Simulation summary

1. F6 Li1 Na2 Tl1 [P2$_1$/c]: DFT (r2SCAN) field gradient Vzz (Na) -0.77 ×10²¹ V/m², field gradient's asymmetry (Na) 0.93, quadrupole coupling size (Na) 1.94 MHz, highest NQR line (Na) 1.10 MHz, field gradient Vzz (Li) 0.082 ×10²¹ V/m², field gradient's asymmetry (Li) 0.13
2. C4 K1 N4 Tl1 [I4$_1$/a]: DFT (r2SCAN) field gradient Vzz (C) -4.92 ×10²¹ V/m², field gradient's asymmetry (C) 0.05, field gradient Vzz (N) -9.05 ×10²¹ V/m², field gradient's asymmetry (N) 0.02, quadrupole coupling size (N) 4.47 MHz, highest NQR line (N) 3.38 MHz
3. Ba4 Mg1 O12 Sb3 [Im$\bar{3}$m]: DFT (r2SCAN) field gradient Vzz (Ba) -3.06 ×10²¹ V/m², field gradient's asymmetry (Ba) 0.00, quadrupole coupling size (Ba) 17.4 MHz, highest NQR line (Ba) 8.72 MHz, field gradient Vzz (Mg) 0.00 ×10²¹ V/m², field gradient Vzz (Sb) -19.0 ×10²¹ V/m²
4. Na1 O5 Ti1 V1 [C2/c]: DFT (r2SCAN) field gradient Vzz (Na) 1.14 ×10²¹ V/m², field gradient's asymmetry (Na) 0.65, quadrupole coupling size (Na) 2.87 MHz, highest NQR line (Na) 1.53 MHz, field gradient Vzz (Ti) -10.9 ×10²¹ V/m², field gradient's asymmetry (Ti) 0.14
5. N1 Pa1 Sn1 [P4/nmm]: DFT (r2SCAN) field gradient Vzz (Sn) -18.0 ×10²¹ V/m², field gradient's asymmetry (Sn) 0.00, field gradient Vzz (N) 0.19 ×10²¹ V/m², field gradient's asymmetry (N) 0.00, quadrupole coupling size (N) 0.095 MHz, highest NQR line (N) 0.071 MHz
6. Al1 Ga2 Zr2 [P4/mbm]: DFT (r2SCAN) field gradient Vzz (Zr) -6.20 ×10²¹ V/m², field gradient's asymmetry (Zr) 0.83, quadrupole coupling size (Zr) 26.4 MHz, highest NQR line (Zr) 7.17 MHz, field gradient Vzz (Ga) -5.04 ×10²¹ V/m², field gradient's asymmetry (Ga) 0.42
7. P2 Rh1 Se3 Y6 [C2/m]: DFT (r2SCAN) field gradient Vzz (Rh) 3.09 ×10²¹ V/m², field gradient's asymmetry (Rh) 0.26, field gradient Vzz (P) 0.47 ×10²¹ V/m², field gradient's asymmetry (P) 0.18
8. Bi1 Ta1 Ti2 [P4/mmm]: DFT (r2SCAN) field gradient Vzz (Ti) -2.02 ×10²¹ V/m², field gradient's asymmetry (Ti) 0.00, quadrupole coupling size (Ti) 12.1 MHz, highest NQR line (Ti) 2.59 MHz, field gradient Vzz (Ta) 31.4 ×10²¹ V/m², field gradient's asymmetry (Ta) 0.00
9. Ni9Sn2Sb [P4/mmm]: DFT (r2SCAN) field gradient Vzz (Sn) -0.05 ×10²¹ V/m², field gradient's asymmetry (Sn) 0.00, field gradient Vzz (Sb) 0.40 ×10²¹ V/m², field gradient's asymmetry (Sb) 0.00, quadrupole coupling size (Sb) 5.21 MHz, highest NQR line (Sb) 1.56 MHz
10. Ge1 In1 Sr1 [C2/m]: DFT (r2SCAN) field gradient Vzz (Sr) 1.48 ×10²¹ V/m², field gradient's asymmetry (Sr) 0.48, quadrupole coupling size (Sr) 10.9 MHz, highest NQR line (Sr) 1.78 MHz, field gradient Vzz (In) 5.74 ×10²¹ V/m², field gradient's asymmetry (In) 0.81
11. Al8 Cu4 Np1 [I4/mmm]: DFT (r2SCAN) field gradient Vzz (Cu) -2.47 ×10²¹ V/m², field gradient's asymmetry (Cu) 0.74, quadrupole coupling size (Cu) 13.1 MHz, highest NQR line (Cu) 7.14 MHz
12. Na5TeO6 [C2/m]: DFT (r2SCAN) field gradient Vzz (Te) 0.78 ×10²¹ V/m², field gradient's asymmetry (Te) 0.70
13. Co6 Si6 Y1 [P6/mmm]: DFT (r2SCAN) field gradient Vzz (Y) -2.65 ×10²¹ V/m², field gradient's asymmetry (Y) 0.00, field gradient Vzz (Co) -2.35 ×10²¹ V/m², field gradient's asymmetry (Co) 0.18, quadrupole coupling size (Co) 23.9 MHz, highest NQR line (Co) 5.11 MHz
14. Au1 Cu1 Se4 [P2$_1$/m]: DFT (r2SCAN) field gradient Vzz (Cu) -1.67 ×10²¹ V/m², field gradient's asymmetry (Cu) 0.23, quadrupole coupling size (Cu) 8.90 MHz, highest NQR line (Cu) 4.49 MHz
15. H2 Mg1 O10 P2 V2 [P$\bar{1}$]: r2SCAN+U field gradient Vzz (Mg) -0.77 ×10²¹ V/m², field gradient's asymmetry (Mg) 0.81, quadrupole coupling size (Mg) 3.69 MHz, highest NQR line (Mg) 1.01 MHz, field gradient Vzz (H) 3.76 ×10²¹ V/m², field gradient's asymmetry (H) 0.06
16. Hf4 Ru3 Zn1 [Pmmm]: DFT (r2SCAN) field gradient Vzz (Zn) -1.97 ×10²¹ V/m², field gradient's asymmetry (Zn) 0.07, quadrupole coupling size (Zn) 5.82 MHz, highest NQR line (Zn) 1.74 MHz
17. Co1 Si1 Y1 [P4/nmm]: DFT (r2SCAN) field gradient Vzz (Y) 0.99 ×10²¹ V/m², field gradient's asymmetry (Y) 0.19, field gradient Vzz (Co) 3.20 ×10²¹ V/m², field gradient's asymmetry (Co) 0.77, quadrupole coupling size (Co) 32.5 MHz, highest NQR line (Co) 6.53 MHz
18. Mg1 Se2 [C2/m]: r2SCAN+rVV10 field gradient Vzz (Mg) 0.57 ×10²¹ V/m², field gradient's asymmetry (Mg) 0.41, quadrupole coupling size (Mg) 2.73 MHz, highest NQR line (Mg) 0.795 MHz, field gradient Vzz (Se) 54.7 ×10²¹ V/m², field gradient's asymmetry (Se) 0.01
19. B2 Ba2 Pb1 S6 [C2/m]: r2SCAN+rVV10 field gradient Vzz (Ba) 4.69 ×10²¹ V/m², field gradient's asymmetry (Ba) 0.01, quadrupole coupling size (Ba) 26.8 MHz, highest NQR line (Ba) 13.4 MHz, field gradient Vzz (Pb) 27.5 ×10²¹ V/m², field gradient's asymmetry (Pb) 0.39
20. La1 Rh2 Si1 [Cmcm]: DFT (r2SCAN) field gradient Vzz (La) -3.30 ×10²¹ V/m², field gradient's asymmetry (La) 0.52, quadrupole coupling size (La) 16.4 MHz, highest NQR line (La) 3.42 MHz, field gradient Vzz (Si) -1.66 ×10²¹ V/m², field gradient's asymmetry (Si) 0.00
21. Na2RhCuH6 [P-3m1]: DFT (r2SCAN) field gradient Vzz (Na) 1.23 ×10²¹ V/m², field gradient's asymmetry (Na) 0.00, quadrupole coupling size (Na) 3.09 MHz, highest NQR line (Na) 1.55 MHz, field gradient Vzz (Rh) 2.36 ×10²¹ V/m², field gradient's asymmetry (Rh) 0.00
22. NaEuAs2O7 [C2]: DFT (r2SCAN) field gradient Vzz (Na) 1.44 ×10²¹ V/m², field gradient's asymmetry (Na) 0.33, quadrupole coupling size (Na) 3.62 MHz, highest NQR line (Na) 1.84 MHz, field gradient Vzz (As) 13.4 ×10²¹ V/m², field gradient's asymmetry (As) 0.07
23. Ac1 Co1 I1 O6 [P312]: DFT (r2SCAN) field gradient Vzz (I) 1.30 ×10²¹ V/m², field gradient's asymmetry (I) 0.33, quadrupole coupling size (I) 21.7 MHz, highest NQR line (I) 6.37 MHz, field gradient Vzz (O) 13.6 ×10²¹ V/m², field gradient's asymmetry (O) 0.23
24. Pd3VTe4 [R3m]: r2SCAN+rVV10 field gradient Vzz (Pd) -5.46 ×10²¹ V/m², field gradient's asymmetry (Pd) 0.92, quadrupole coupling size (Pd) 87.1 MHz, highest NQR line (Pd) 23.4 MHz, field gradient Vzz (V) -3.60 ×10²¹ V/m², field gradient's asymmetry (V) 0.00